Nb2W3Mo2 [Fmm2], Ta substituting for Mo (site 1 of 2), 12.5% Ta by LDA => density of states N(E) averaged over approximately EF ± 0.4 eV 0.590 states/eV per atom